First-principles data

tetragonal NaMnAs (sodium manganese arsenide) in P4/nmm (couplings: orders-hse06, transition: Néel, kelvin: 300) was studied in UppASD on a fit to orders in HSE06, where its f_max of the magnon dispersion at 300 K equals 31.5 THz, its highest-energy magnon linewidth at 300 K equals 2.3 THz and its antiferromagnetic ordering temperature T_N taken for the spin dynamics equals 498 K.

tetragonal ZnOs2O6 (zinc osmium oxide) in P4_2/mnm (couplings: orders-hse06, transition: Néel, kelvin: 300) was studied in UppASD on a fit to orders in HSE06, where its f_max of the magnon dispersion at 300 K equals 48.2 THz and its antiferromagnetic ordering temperature T_N taken for the spin dynamics equals 1332 K.

Within UppASD on a fit to orders in HSE06, trigonal CaRu2O6 (calcium ruthenium oxide) in P-31m (remark: near the ordering temperature) is found to have a f_max of the magnon dispersion at 300 K of 14.1 THz.

Within UppASD on a fit to orders in HSE06, KCuFeO2F2 in P4/nmm (couplings: orders-hse06, transition: Néel, kelvin: 300) is found to have a f_max of the magnon dispersion at 300 K of 35.7 THz, a highest-energy magnon linewidth at 300 K of 9.5 THz and an antiferromagnetic ordering temperature T_N taken for the spin dynamics of 367 K.

orthorhombic Fe2O3 (iron oxide) in Pmma (couplings: orders-hse06, transition: Néel, kelvin: 300) was studied in UppASD on a fit to orders in HSE06, where its f_max of the magnon dispersion at 300 K equals 36.2 THz, its highest-energy magnon linewidth at 300 K equals 2.0 THz and its antiferromagnetic ordering temperature T_N taken for the spin dynamics equals 1118 K.

Within UppASD on a fit to orders in HSE06, orthorhombic FeOsO4 (iron osmium oxide) in Pnc2 (couplings: orders-hse06, transition: Néel, kelvin: 300) is found to have a f_max of the magnon dispersion at 300 K of 48.5 THz and an antiferromagnetic ordering temperature T_N taken for the spin dynamics of 1138 K.